Relaxed structures from a DFT study of the gas-phase protolysis Zr(NH2)3Cl + NH3 → Zr(NH2)4 + HCl

They can include metastable forms and fragments. Learned potentials proposed many of the starting structures.

The reactants' complex (1 Cl, 9 H, 4 N and 1 Zr atoms, singlet), relaxed in ωB97X-D3(BJ):
15
pbc="F F F"
Zr 0.386 0.305 -0.194
Cl 1.188 2.026 1.322
N 1.613 0.726 -1.775
H 1.64 0.255 -2.671
H 2.309 1.462 -1.776
N 0.909 -1.641 0.214
H 1.722 -2.067 -0.214
H 0.42 -2.348 0.745
N -1.469 0.57 -1.041
H -2.376 0.245 -0.735
H -1.574 0.999 -1.951
N -1.052 -0.116 1.786
H -1.726 -0.873 1.734
H -0.436 -0.29 2.574
H -1.554 0.745 1.981
